First-principles data

formula; system; method; remark; smallest of the three pseudocubic lattice parameters [Å]; intermediate axis length of the pseudocubic unit cell [Å]; maximum pseudocubic lattice parameter [Å]
antipolar orthorhombic Pbca HfO2 with a scandium cation fraction of 6.25% and a compensating oxygen-vacancy concentration of 1.56% of O sites; zero external stress, random alloy modelled by one Hf30Sc2O63 SQS; r2SCAN meta-GGA; not checked against measurements; 5.007; 5.074; 5.224
Y-doped, O-deficient tetragonal HfO2 (P42/nmc) with Y on 6.25% of cation sites and compensating vacancies on 1.56% of O sites; Hf30Y2O63 SQS supercell, one configuration, matched to the polar phase's (111) plane at -2% biaxial strain, own lowest-energy orientation; r²SCAN+rVV10; "not checked against measurements; the tetragonal cell is distorted, and is tetragonal only on average"; 5.066; 5.084; 5.204
Ce-doped m-Hf0.5Zr0.5O2 (P21/c), 12.5 cat% Ce; Hf14Zr14Ce4O64 SQS supercell, one configuration, matched to the polar phase's (001) plane at +2% biaxial strain, own lowest-energy orientation; r²SCAN+rVV10; not checked against measurements; 5.187; 5.195; 5.394
Ge-doped m-ZrO2 (P21/c), 6.25 cat% Ge; Zr30Ge2O64 SQS supercell, one configuration, matched to the polar phase's (111) plane at 0% biaxial strain, own lowest-energy orientation; r2SCAN meta-GGA; "not checked against measurements; the monoclinic phase is strongly distorted"; 5.089; 5.185; 5.422
antipolar Pbca-ZrO2 with 1.56% O-site vacancies that are not charge-compensated; fully relaxed Zr32O63 supercell; DFT-LDA; not checked against measurements; 4.987; 5.020; 5.212
polar orthorhombic (Pca21) HfO2 with uncompensated vacancies on 1.56% of the O sites; clamped to the polar phase's (111) plane at +2% biaxial strain, in its own lowest orientation, Hf32O63 cell; DFT (PBEsol); not checked against measurements; 5.059; 5.066; 5.272
Nb,N-codoped t-HfO2 (P42/nmc) with 12.5% Nb on the cation sublattice and 6.25% N on the anion sublattice; zero external stress, random alloy modelled by one Hf28Nb4O60N4 SQS; DFT-LDA; not checked against measurements; 5.005; 5.005; 5.124
polar orthorhombic (Pca21) HfO2 with Sr on 3.12% of the cation sites and compensating vacancies on 1.56% of the O sites; clamped to the polar phase's (111) plane at 0% biaxial strain, in its own lowest orientation, one quasi-random Hf31SrO63 cell; r2SCAN meta-GGA; not checked against measurements; 5.036; 5.082; 5.259